Simulation summary

Calculations on the reaction Mo(PhEt)2 → C16H19Mo* + H* (by C-H scission; Mo(PhEt)2 = bis(ethylbenzene)molybdenum) at a full inhibitor layer of pyridine (bound by pyridine → C5H4N* + ½ H2; 4.6 per nm²), less one molecule per cell, on pristine Mo(110) (lateral cell area: 1.54 nm²) with r2SCAN+rVV10 (remark: a spectator ligand has slipped on or left its metal) yield a qB(reacting Mo, TS) from Bader charge analysis of 0.49 e, a qB(reacting C, TS) from Bader charge analysis of -0.29 e and a qB(reacting H, TS) from Bader charge analysis of -0.14 e.